We ran RPBE on r2SCAN geometries on Be_Ru at the (111) CTB in Ru [No. 225] (remark: not checked against measurements; the reference site may not be converged) and found that its segregation energy at the site closest to the fault plane (negative = bound) is -0.050 eV and its ΔE_seg (most favorable site near the fault, negative = segregation favored) is -0.068 eV.
When the gas-phase reaction Zn(C2H5)Br → ZnHBr + C2H4 is calculated with CCSD(T)//PBE0-D3(BJ) (remark: the same calculation in ωB97M-V missed its lab check on main-group barriers), the enthalpy barrier at 298 K for one step is 212.1 kJ mol⁻¹.
When a surface Ti atom (bonded to 2 O and 3 N, and to N of the adsorbate; 1.1 Å below the adsorbate-free surface's top heavy atom; one of 2 alike) beside intact adsorbed NO on O/TiN(111) (1 ML in bulk-continuation N sites, 1/3 of the O present as OH) (adsorption density 1.08 nm⁻²) is calculated with PBEsol ΔSCF on r2SCAN+rVV10 geometries (remark: its lab check passed, but had no case like this; an idealized termination; a bond of the surface opens), the Ti 2p3/2 binding energy shift relative to the substrate peak is 0.28 eV.
When the C self-interstitial in 4H-SiC (μ_tot(q = +1) = 1 μB, μ_tot(q = 0) = 2 μB) is calculated with HISS (remark: the spin is unsure), the configuration-coordinate difference ΔQ between the q = +1 and q = 0 equilibrium geometries is 0.82 amu^½ Å and the ΔR_max between charge states +1 and 0 is 0.07 Å.
When the reaction O-H* + APTES → O-Si(OEt)2(C3H8N)* + EtOH (APTES = (3-aminopropyl)triethoxysilane) on a-SiO2 (4.1 OH/nm²) (1.45 nm² supercell) is calculated with ωB97M-V//r2SCAN+rVV10 (remark: r2SCAN+rVV10 missed its lab check on barriers; a lower path may exist; one patch of a glass that a learned potential made; the slab has a lower form), the surface reaction barrier starting from the adsorbed state is 1.17 eV and the TS energy relative to separated reactants is -0.60 eV.
When a top Al atom (originally bonded to 2 O and 2 F) carrying 2 Cl (the surface has 2 F fewer) on non-crystalline Al2O3 with 7.2 F atoms per square nanometre (1.11 nm² surface cell) is calculated with r2SCAN+rVV10 (remark: a state may be metastable; one patch of a glass that a learned potential made; the surface is metastable, as it has a lower form), the net Bader charge on the Al atom is 2.53 e, the net Bader charge of all ligands is -1.65 e, the outward shift of the Al atom is 0.47 Å, the shortest aluminum–surface bond length is 1.79 Å and the N_b(Al–surface), remaining is 2.
When the BBr2 + H⁺ + 2e⁻ channel in the electron ionization of gas-phase BHBr2 is calculated with PBE0-D3(BJ)//ωB97X-D3(BJ) (remark: not checked against measurements), the 0 K thermochemical limit for the reaction is 17.86 eV.
We ran r2SCAN+rVV10//rev-vdW-DF2 on the fragmentation of BH2OCH(CH2N(CH3)2)(CH3) adsorbed on Cu(111) into the surface species BH2 and 1-(dimethylamino)propan-2-olate (dmap: 1-dimethylamino-2-propoxide) (remark: not checked against measurements) and found that its reaction energy with each species adsorbed separately is 0.65 eV.
We ran B2GP-PLYP-D3(BJ)//ωB97X-D3(BJ) on the gas-phase dissociation Zr(NH2)(NMe2)2 → Zr(NH2)(NMe2) + NMe2 (remark: not checked against measurements; a ground state's spin is unsure) and found that its bond dissociation energy (BDE) at 0 K is 4.12 eV.
When (Zn, Si) co-doped layered hexagonal GaN with 4.17% Zn and 4.17% Si on the cation sites, layers held flat (σ = 0, single SQS configuration, Ga44Zn2Si2N48) is calculated with GGA-PBEsol (remark: not checked against measurements), the energy above the wurtzite phase is 460.6 meV per formula unit.
We ran HSE06 (relaxed in HSE06) on a-Ga2O3 with interstitial H (model 5 (180 atoms/cell)) (remark: a learned potential made the glass; the activation energy is too high, to judge by measurements) and found that its activation energy for long-range migration out of the deepest trap site, charge +1 is 1.42 eV.
We ran HISS on substitutional Al on an In site with added H near the amorphous HfO2/amorphous In2O3 interface (d_int = 0.3 Å (in a-In2O3, from interface #1)) (remark: one site in one model; not checked against measurements) and found that its hydrogen binding energy (positive when bound, relative to the free atom) for E_F at the top of the valence band of amorphous In2O3 is 6.11 eV, its energy required to remove the H atom to a free atom, with the Fermi level at midgap of amorphous In2O3 is 4.63 eV and its H binding energy with E_F at the conduction band edge of a-In2O3 (free-atom reference, positive = bound) is 3.15 eV.
We ran ωB97M-V//ωB97X-D3(BJ) on the gas-phase ion-pair formation e⁻ + Zn(OH)(iPr-amd) → Zn(iPr-amd)⁺ + OH⁻ + e⁻ (iPr-amd: N,N'-diisopropylacetamidinato) (remark: not checked against measurements) and found that its 0 K thermochemical limit for the reaction is 8.94 eV.
When the reaction O-H* + HfCl4 → O-HfCl3* + HCl at a full inhibitor layer of pyridine (bound by pyridine + H* → C5H6N*; 1.4 per nm²), less one molecule per cell, on a-TiO2 (4.1 OH/nm²) (1.46 nm² supercell) is calculated with HSE06-D3(BJ)//r2SCAN+rVV10 (remark: not checked against measurements; one patch of a glass that a learned potential made), the TS energy relative to separated reactants is -1.21 eV, the surface reaction barrier starting from the adsorbed state is 1.46 eV, the transition-state destabilization by the inhibitor (positive if raised), inhibited minus uninhibited surface at their respective best sites is 0.46 eV, the ΔE_rxn (separated reactants → adsorbed products) is -1.45 eV and the reaction energy from the separated reactants to the separated products is -1.02 eV.
We ran r2SCAN on r2SCAN+rVV10 geometries on a cubic ZrO2 (111) slab model (space group P-43m, 5 cation layers, no substrate) (bare surfaces, constrained to its original symmetry) (remark: not checked against measurements; keeps its phase only while its symmetry is held) and found that its surface energy σ (mean of both faces) is 1.16 J/m², its relative energy ΔE referenced to monoclinic P21/c bulk is 439.9 meV per cation and its abs. face-to-face vacuum-level offset is 0.07 eV.
We ran PBEsol + Boltzmann transport with a constant mean free path on B1 TiC (r2SCAN-optimized geometry) (remark: not checked against measurements) and found that its transverse orbital magnetoresistance Δρ/ρ at Bλ = 100 T nm (averaged over three axes) is 1.3 %, its transverse orbital magnetoresistance Δρ/ρ at Bλ = 1000 T nm (averaged over three axes) is 55 %, its orbital contribution to the longitudinal magnetoresistance at Bλ = 100 T nm, averaged over x, y and z is 0.14 % and its orbital contribution to the longitudinal magnetoresistance at Bλ = 1000 T nm, averaged over x, y and z is 3.1 %.
When the reactant complex for gas-phase abstraction from BBr3 by SiCl3 to give BBr2 and SiBrCl3 (doublet spin state) is calculated with ωB97X-D3(BJ), the B–Br distance (bond broken in the reaction) is 1.94 Å, the B-Br MBO (bond broken on reaction) is 1.24, the Si–Br distance (bond formed in the reaction) is 3.14 Å and the bond order (Mayer) of the Si–Br bond formed on going from reactants to products is 0.11.
We ran rev-vdW-DF2 on the ligand-elimination step MoBr* + H* → Mo* + HBr* on Mo(111) (remark: this method missed its lab check; probably too high; no saddle, and the path may rise further; the top lies below the separated reactants or products) and found that its peak energy of the proposed reaction pathway with respect to the separately adsorbed reactants is 2.26 eV.
When the reaction Si-CH3 + H2O → Si-OH + CH4 of one molecule with one Si-CH3 bond in organosilicate glass (SiCOH) with two methyl groups to three Si (modelled as Si27C18O45H54) (mean over 3 typical bonds) is calculated with PBE0-D3(BJ) on r2SCAN+rVV10 geometries (remark: the same calculation in r2SCAN+rVV10 missed its lab check on reaction energies; the glass is a bond-switching model), the overall reaction energy from the separated molecule and glass to the reacted glass and gaseous by-product (negative if exothermic) is -1.08 eV.
We ran r2SCAN+rVV10 on the reaction O-H* + MoCl5 → O-MoCl4* + HCl at a full inhibitor layer of acetylacetone (enol) (bound by Hacac + OH* → C5H7O2* + H2O; 2.8 per nm²), less one molecule per cell, on Cu2O(100) with 5.6 bridging OH per nm² (a model of copper's native oxide) (1.43 nm² cell) (remark: an unconfirmed saddle) and found that its Bader atomic charge of the O atom taking part in the reaction, at the transition state is -1.14 e, its Bader atomic charge of the H atom taking part in the reaction, at the transition state is 0.44 e, its Bader atomic charge of the Mo atom taking part in the reaction, at the transition state is 1.92 e and its Bader atomic charge of the Cl atom taking part in the reaction, at the transition state is -0.43 e.
When the formation of the PdH⁺/H⁻ ion pair in electron collisions with free PdH2 molecules is calculated with B2GP-PLYP-D3(BJ)//ωB97X-D3(BJ) (remark: not checked against measurements; a species has a lower, rearranged form), the 0 K thermochemical limit for the reaction is 9.16 eV.
When CH3NCH2 on Al-terminated γ-TiAl(110) is calculated with detailed balance with unit sticking on rev-vdW-DF2 (remark: this method missed its lab check on binding energies), the common logarithm of the desorption rate coefficient k_des in s⁻¹ at 200 °C is 2.1, the common logarithm of the desorption rate coefficient k_des in s⁻¹ at 300 °C is 4.9 and the common logarithm of the desorption rate coefficient k_des in s⁻¹ at 400 °C is 6.8.
When the N vacancy in wurtzite GaN (lowest-energy configuration for each charge state) is calculated with HSE (remark: not checked against measurements), the lowest principal value of the elastic dipole tensor for q = +1, E_F = E_VBM (positive = expansive) is -2.2 eV, the P_2 (principal elastic dipole components ordered P_1 ≤ P_2 ≤ P_3, positive = expansive), q = +1, E_F = E_VBM is -0.3 eV and the maximum principal elastic dipole, charge +1, E_F − E_VBM = 0 (positive for expansion) is -0.3 eV.
When an ordered alloy with Sn substituting for 1 of 32 Si atoms in Si [No. 227] (cell formula Si31Sn, SG I-43m, charge 0, tensile axis [111], other σ_ij = 0) is calculated with GGA-PBEsol, the true axial stress σ_t under 1% tensile strain is 1.70 GPa, the true axial stress σ_t under 2.5% tensile strain is 4.17 GPa, the true axial stress σ_t under 5% tensile strain is 8.08 GPa, the true axial stress σ_t under 7.5% tensile strain is 11.6 GPa, the true axial stress σ_t under 10% tensile strain is 14.7 GPa and the true axial stress σ_t under 12.5% tensile strain is 17.2 GPa.